Computed values

formula	space group	system	method	remark	mean electron effective mass [electron masses]	lab value
Cs2Sn2Cl3Br3	Pmm2, orthorhombic	+2.4% (001) biaxial strain, out-of-plane dimension fixed	MS2	-	0.25	-
Mg2CdO3	Immm, orthorhombic	+3% (001) biaxial strain	GGA-PBEsol	-	0.24	-
Ga7AlSb8	P-4m2	-	PBE+D3	doubtful: the gap is so narrow that the bands may be inverted	0.02	-
gamma-CuI	-	-	GGA-PBEsol	-	0.14	electron mass = 0.3 m_e (from emission band temperature shift, exciton-electron collision emission)
palmierite-type Sr3P2O8	-	-	GGA-PBE	-	0.45	-
K2PtC2	P-3m1	+1% biaxial strain in the (0001) plane	GGA-PBEsol	doubtful: the differences between the cells may be largely numerical noise or rounding	0.23	-
CdZn4S5	R3m	+1.5% uniaxial strain along [0001]	GGA-PBEsol	-	0.16	-
AlB3As4	Amm2	-	DFT-LDA	doubtful: the gap is so narrow that the bands may be inverted	0.26	-
Al2TaBiO8	P2	-	GGA-PBEsol	-	0.56	-
MgO	-	+2.4% (001) biaxial strain	PBEsol+D3(BJ)	-	0.34	-
HfSiC2	P63mc	-	DFT-LDA	-	0.31	-
InFe3O6	R3, rhombohedral	-	DFT-LDA	doubtful	3.46	-